DFT results

Within r2SCAN+rVV10, the 119Sn Mössbauer effect in CdGa2SnAs4 (space group I-42m, tetragonal) is found to have a Sn IS vs. CaSnO3 or SnO2 of 1.78 mm/s, a ΔE_Q(Sn) of 0.21 mm/s, an electric field gradient (EFG) V_zz at tin nuclei of -2.58 ×10²¹ V/m² and a η of the EFG at Sn of 0.00.

Within r2SCAN, the 119Sn Mössbauer spectrum of TiIrSn (space group F-43m) is found to have a Sn IS vs. CaSnO3 or SnO2 of 1.47 mm/s and a ΔE_Q(Sn) of 0.00 mm/s.

The 119Sn Mössbauer effect in Cu2MgSnTe4 (space group I-4, tetragonal) was studied in r2SCAN+rVV10, where its Sn IS vs. CaSnO3 or SnO2 equals 2.07 mm/s, its ΔE_Q(Sn) equals -0.02 mm/s, its electric field gradient (EFG) V_zz at tin nuclei equals 0.28 ×10²¹ V/m² and its η of the EFG at Sn equals 0.00.

The 119Sn Mössbauer effect in Mg2AlSn (space group P21/m, monoclinic) was studied in r2SCAN, where its Sn IS vs. CaSnO3 or SnO2 equals 2.01 mm/s, its ΔE_Q(Sn) equals -0.49 mm/s, its electric field gradient (EFG) V_zz at tin nuclei equals 5.28 ×10²¹ V/m² and its η of the EFG at Sn equals 0.85.

Within r2SCAN, the 119Sn Mössbauer effect in Ra2PuSnO6 (space group Fm-3m, cubic) is found to have a Sn IS vs. CaSnO3 or SnO2 of 0.18 mm/s, a ΔE_Q(Sn) of -0.04 mm/s, an electric field gradient (EFG) V_zz at tin nuclei of 0.47 ×10²¹ V/m² and a η of the EFG at Sn of 0.00.

The 119Sn Mössbauer effect in BaCo2Sn2O7 (space group C2/m, monoclinic) was studied in r2SCAN, where its Sn IS vs. CaSnO3 or SnO2 equals 0.11 mm/s, its ΔE_Q(Sn) equals 0.40 mm/s, its electric field gradient (EFG) V_zz at tin nuclei equals -4.78 ×10²¹ V/m² and its η of the EFG at Sn equals 0.02.

The 119Sn Mössbauer effect in RbSnVCl6 (space group P312, trigonal) was studied in r2SCAN+rVV10, where its Sn IS vs. CaSnO3 or SnO2 equals 4.23 mm/s, its ΔE_Q(Sn) equals -0.29 mm/s, its electric field gradient (EFG) V_zz at tin nuclei equals 3.55 ×10²¹ V/m² and its η of the EFG at Sn equals 0.00.

The 119Sn Mössbauer effect in Mg3RhSn (space group Cmcm, orthorhombic) was studied in r2SCAN, where its Sn IS vs. CaSnO3 or SnO2 equals 1.82 mm/s, its ΔE_Q(Sn) equals 1.60 mm/s, its electric field gradient (EFG) V_zz at tin nuclei equals -18.9 ×10²¹ V/m² and its η of the EFG at Sn equals 0.33.

The 119Sn Mössbauer effect in LaAgSnSe3 (space group Cmcm, orthorhombic) was studied in r2SCAN+rVV10, where its Sn IS vs. CaSnO3 or SnO2 equals 3.93 mm/s, its ΔE_Q(Sn) equals 0.38 mm/s, its electric field gradient (EFG) V_zz at tin nuclei equals -4.18 ×10²¹ V/m² and its η of the EFG at Sn equals 0.79.

Within r2SCAN+rVV10, the 119Sn Mössbauer effect in Bi2Sn2Te5 (space group P-3m1, trigonal) is found to have a Sn IS vs. CaSnO3 or SnO2 of 3.09 mm/s, a ΔE_Q(Sn) of 0.38 mm/s, an electric field gradient (EFG) V_zz at tin nuclei of -4.62 ×10²¹ V/m² and a η of the EFG at Sn of 0.00.

Within r2SCAN, the 119Sn Mössbauer effect in Au7In2SnSb2 (space group C2/m, monoclinic) is found to have a Sn IS vs. CaSnO3 or SnO2 of 2.36 mm/s, a ΔE_Q(Sn) of 1.20 mm/s, an electric field gradient (EFG) V_zz at tin nuclei of -14.1 ×10²¹ V/m² and a η of the EFG at Sn of 0.42.

Within r2SCAN, the 119Sn Mössbauer spectrum of Ta6AlSn (space group Pm-3) is found to have a Sn IS vs. CaSnO3 or SnO2 of 1.30 mm/s and a ΔE_Q(Sn) of 0.00 mm/s.

The 119Sn Mössbauer effect in MnSnS2 (space group R-3m, rhombohedral) was studied in r2SCAN, where its Sn IS vs. CaSnO3 or SnO2 equals 3.02 mm/s, its ΔE_Q(Sn) equals -0.84 mm/s, its electric field gradient (EFG) V_zz at tin nuclei equals 10.1 ×10²¹ V/m² and its η of the EFG at Sn equals 0.00.

Within r2SCAN+rVV10, the 119Sn Mössbauer spectrum of InSnVBr6 (space group P312) is found to have a Sn IS vs. CaSnO3 or SnO2 of 3.48 mm/s, a ΔE_Q(Sn) of -0.16 mm/s, an electric field gradient (EFG) V_zz at tin nuclei of 1.94 ×10²¹ V/m² and a η of the EFG at Sn of 0.01.

Within r2SCAN, the 119Sn Mössbauer effect in SrRh2SnAs (space group P4/nmm, tetragonal) is found to have a Sn IS vs. CaSnO3 or SnO2 of 1.66 mm/s, a ΔE_Q(Sn) of 1.06 mm/s, an electric field gradient (EFG) V_zz at tin nuclei of -12.7 ×10²¹ V/m² and a η of the EFG at Sn of 0.00.

The 119Sn Mössbauer spectrum of CaMnSnO4 (space group Imma) was studied in r2SCAN, where its Sn IS vs. CaSnO3 or SnO2 equals 0.25 mm/s, its ΔE_Q(Sn) equals 0.96 mm/s, its electric field gradient (EFG) V_zz at tin nuclei equals -10.5 ×10²¹ V/m² and its η of the EFG at Sn equals 0.78.

The 119Sn Mössbauer effect in Mn2SnCl6 (space group P-31m, trigonal) was studied in r2SCAN+rVV10, where its Sn IS vs. CaSnO3 or SnO2 equals 4.37 mm/s, its ΔE_Q(Sn) equals 0.02 mm/s, its electric field gradient (EFG) V_zz at tin nuclei equals -0.22 ×10²¹ V/m² and its η of the EFG at Sn equals 0.00.

The 119Sn Mössbauer spectrum of KCu2SnF8 (space group P-1) was studied in r2SCAN, where its Sn IS vs. CaSnO3 or SnO2 equals -0.18 mm/s, its ΔE_Q(Sn) equals 0.34 mm/s, its electric field gradient (EFG) V_zz at tin nuclei equals -3.62 ×10²¹ V/m² and its η of the EFG at Sn equals 0.92.

The 119Sn Mössbauer effect in BiSnSe3 (space group P21/m, monoclinic) was studied in r2SCAN+rVV10, where its Sn IS vs. CaSnO3 or SnO2 equals 2.73 mm/s, its ΔE_Q(Sn) equals 0.10 mm/s, its electric field gradient (EFG) V_zz at tin nuclei equals 1.09 ×10²¹ V/m² and its η of the EFG at Sn equals 0.98.

The 119Sn Mössbauer spectrum of Zr10RhSnSb4 (space group I422) was studied in r2SCAN, where its Sn IS vs. CaSnO3 or SnO2 equals 1.60 mm/s, its ΔE_Q(Sn) equals -0.60 mm/s, its electric field gradient (EFG) V_zz at tin nuclei equals 7.24 ×10²¹ V/m² and its η of the EFG at Sn equals 0.00.

Within r2SCAN+rVV10, the 119Sn Mössbauer effect in TlLaSnCl6 (space group P-31c, trigonal) is found to have a Sn IS vs. CaSnO3 or SnO2 of 4.36 mm/s, a ΔE_Q(Sn) of -0.12 mm/s, an electric field gradient (EFG) V_zz at tin nuclei of 1.47 ×10²¹ V/m² and a η of the EFG at Sn of 0.00.

The 119Sn Mössbauer spectrum of In2SnTe (space group I-42d) was studied in r2SCAN+rVV10, where its Sn IS vs. CaSnO3 or SnO2 equals 1.94 mm/s, its ΔE_Q(Sn) equals 0.07 mm/s, its electric field gradient (EFG) V_zz at tin nuclei equals -0.87 ×10²¹ V/m² and its η of the EFG at Sn equals 0.00.

The 119Sn Mössbauer effect in Fr2SnTe2Se (space group C2/m, monoclinic) was studied in r2SCAN+rVV10, where its Sn IS vs. CaSnO3 or SnO2 equals 1.67 mm/s, its ΔE_Q(Sn) equals 1.09 mm/s, its electric field gradient (EFG) V_zz at tin nuclei equals -12.0 ×10²¹ V/m² and its η of the EFG at Sn equals 0.78.

Within r2SCAN, the 119Sn Mössbauer effect in Ag2Au2Sn (space group P4/mbm, tetragonal) is found to have a Sn IS vs. CaSnO3 or SnO2 of 2.47 mm/s, a ΔE_Q(Sn) of -0.74 mm/s, an electric field gradient (EFG) V_zz at tin nuclei of 8.96 ×10²¹ V/m² and a η of the EFG at Sn of 0.00.

Within r2SCAN, the 119Sn Mössbauer effect in La8Ga2Sn (space group C2/m, monoclinic) is found to have a Sn IS vs. CaSnO3 or SnO2 of 1.84 mm/s, a ΔE_Q(Sn) of 0.35 mm/s, an electric field gradient (EFG) V_zz at tin nuclei of -3.80 ×10²¹ V/m² and a η of the EFG at Sn of 0.82.

Within r2SCAN+rVV10, the 119Sn Mössbauer spectrum of TlPbSnBr6 (space group P-31c) is found to have a Sn IS vs. CaSnO3 or SnO2 of 2.86 mm/s, a ΔE_Q(Sn) of 0.02 mm/s, an electric field gradient (EFG) V_zz at tin nuclei of -0.184 ×10²¹ V/m² and a η of the EFG at Sn of 0.06.

The 119Sn Mössbauer effect in RbSnPSe4 (space group P21/m, monoclinic) was studied in r2SCAN+rVV10, where its Sn IS vs. CaSnO3 or SnO2 equals 3.90 mm/s, its ΔE_Q(Sn) equals -0.70 mm/s, its electric field gradient (EFG) V_zz at tin nuclei equals 8.41 ×10²¹ V/m² and its η of the EFG at Sn equals 0.17.

The 119Sn Mössbauer effect in Ca2Au3Al4Sn (space group P-4m2, tetragonal) was studied in r2SCAN, where its Sn IS vs. CaSnO3 or SnO2 equals 1.94 mm/s, its ΔE_Q(Sn) equals 1.23 mm/s, its electric field gradient (EFG) V_zz at tin nuclei equals -14.9 ×10²¹ V/m² and its η of the EFG at Sn equals 0.00.

Within r2SCAN, the 119Sn Mössbauer effect in ordered Ta2.5Nb0.5Sn (space group P-4m2, tetragonal) is found to have a Sn IS vs. CaSnO3 or SnO2 of 1.27 mm/s, a ΔE_Q(Sn) of 0.09 mm/s, an electric field gradient (EFG) V_zz at tin nuclei of -1.04 ×10²¹ V/m² and a η of the EFG at Sn of 0.09.

The 119Sn Mössbauer effect in Cu2MgSnSe4 (space group I-4, tetragonal) was studied in r2SCAN, where its Sn IS vs. CaSnO3 or SnO2 equals 1.89 mm/s, its ΔE_Q(Sn) equals 0.01 mm/s, its electric field gradient (EFG) V_zz at tin nuclei equals -0.104 ×10²¹ V/m² and its η of the EFG at Sn equals 0.00.

Within r2SCAN, the 119Sn Mössbauer effect in Sc5Ru4Sn (space group P4/mmm, tetragonal) is found to have a Sn IS vs. CaSnO3 or SnO2 of 1.96 mm/s, a ΔE_Q(Sn) of 0.86 mm/s, an electric field gradient (EFG) V_zz at tin nuclei of -10.3 ×10²¹ V/m² and a η of the EFG at Sn of 0.00.

Within r2SCAN+rVV10, the 119Sn Mössbauer effect in Fe2SnCl8 (space group C2/m, monoclinic) is found to have a Sn IS vs. CaSnO3 or SnO2 of 4.13 mm/s, a ΔE_Q(Sn) of -0.36 mm/s, an electric field gradient (EFG) V_zz at tin nuclei of 3.88 ×10²¹ V/m² and a η of the EFG at Sn of 0.90.